compound  space group  system  method  result
tetragonal Mg3BN3  P4/mmm, No. 123  +2% biaxial (001) strain at constant perpendicular cell length  r2SCAN  elastic strain energy 7.473 meV per atom; mean in-plane stress (negative in compression) 5.650 GPa
LaBiAl2O6  R3  +3% biaxial strain in the (0001) plane, other dimensions held  r2SCAN  elastic strain energy 27.29 meV per atom; mean in-plane stress (negative in compression) 12.39 GPa
rock-salt CsF  Fm-3m  +0.8% uniaxial strain along [001]  r2SCAN  elastic strain energy 0.128 meV per atom; axial stress under uniaxial loading (tensile positive) 0.356 GPa
TiSi4C5  I-4  +3.6% biaxial strain in the (001) plane, other dimensions held  r2SCAN  elastic strain energy 39.70 meV per atom; mean in-plane stress (negative in compression) 15.13 GPa
Ga3AlP2Sb2  P3m1  +1% uniaxial strain along [11-20]  HSE06  elastic strain energy 0.762 meV per atom; axial stress under uniaxial loading (tensile positive) 1.003 GPa
monoclinic InGaSSe2  Cc, No. 9  biaxially strained by -0.5% in the (010) plane  PBEsol  elastic strain energy 0.270 meV per atom; mean in-plane stress (negative in compression) -0.343 GPa
Ga2Se2Te  I41md  +1.5% biaxial strain in the (100) plane  PBEsol  elastic strain energy 2.021 meV per atom; mean in-plane stress (negative in compression) 0.752 GPa
monoclinic Pb4SSe2Te  P2/m, No. 10  biaxially strained by +1.6% in the (001) plane  PBEsol  elastic strain energy 2.886 meV per atom; mean in-plane stress (negative in compression) 1.011 GPa
orthorhombic InGa6P7  Imm2, No. 44  +2.4% biaxial (001) strain at constant perpendicular cell length  PBEsol  elastic strain energy 13.12 meV per atom; mean in-plane stress (negative in compression) 3.996 GPa
triclinic CuAlCOCl4  P-1, No. 2  +1% [100] uniaxial strain, lateral dimensions fixed  r²SCAN+D3(BJ)  elastic strain energy 0.097 meV per atom; axial stress under uniaxial loading (tensile positive) 0.168 GPa
rhombohedral ThOsH6  R-3m, No. 166  biaxially strained by +2% in the (10-10) plane  MS-B86bl  elastic strain energy 3.942 meV per atom; mean in-plane stress (negative in compression) 3.858 GPa
chalcopyrite BeSiN2  -  biaxially strained by +1% in the (110) plane  mBEEF  elastic strain energy 2.694 meV per atom; mean in-plane stress (negative in compression) 5.816 GPa
orthorhombic SiTe2  Ibam, No. 72  biaxially strained by +1.5% in the (001) plane  vdW-DF3-opt1  elastic strain energy 1.217 meV per atom; mean in-plane stress (negative in compression) 0.381 GPa
chalcostibite CuSbS2  Pnma, No. 62  biaxially strained by -1% in the (001) plane  PBEsol  elastic strain energy 1.371 meV per atom; mean in-plane stress (negative in compression) -1.114 GPa
cubic SiN2  Pa-3, No. 205  uniaxial [110] strain of +1.5%  r2SCAN  elastic strain energy 4.156 meV per atom; axial stress under uniaxial loading (tensile positive) 12.00 GPa
tetragonal Ag2Cu2TiTe4  I-42m, No. 121  biaxially strained by +0.75% in the (001) plane  r²SCAN+rVV10  elastic strain energy 0.569 meV per atom; mean in-plane stress (negative in compression) 0.463 GPa
triclinic CsVOBrCl3  P1, No. 1  biaxially strained by -1% in the (100) plane  r2SCAN  elastic strain energy 0.267 meV per atom; mean in-plane stress (negative in compression) -0.149 GPa
rhombohedral MgCdTe2  R3m, No. 160  uniaxial [0001] strain of -1%  BEEF-vdW  elastic strain energy 0.546 meV per atom; axial stress under uniaxial loading (tensile positive) -0.431 GPa
cubic NiSi2  Fm-3m, No. 225  +3% [110] uniaxial strain, lateral dimensions fixed  GFN1-xTB (tight binding)  elastic strain energy 4.501 meV per atom; axial stress under uniaxial loading (tensile positive) 2.891 GPa
CdZnS2  P-4m2  +1.6% uniaxial strain along [001]  Stillinger-Weber (force field)  elastic strain energy 1.328 meV per atom; axial stress under uniaxial loading (tensile positive) 1.198 GPa
trigonal WMo2S5Te  P3m1, No. 156  biaxially strained by +0.5% in the (0001) plane  r²SCAN+D3(BJ)  elastic strain energy 0.752 meV per atom; mean in-plane stress (negative in compression) 1.244 GPa
wurtzite InN  -  applied [1-100]–[0001] shear of +1.5%  OFR2  elastic strain energy 0.480 meV per atom; shear stress 0.690 GPa
wurtzite ZnO  -  biaxially strained by +0.8% in the (11-20) plane  PBEsol  elastic strain energy 0.545 meV per atom; mean in-plane stress (negative in compression) 1.485 GPa
cubic Cd3ZnO4  P-43m, No. 215  biaxially strained by +1% in the (110) plane  LDA  elastic strain energy 1.008 meV per atom; mean in-plane stress (negative in compression) 1.314 GPa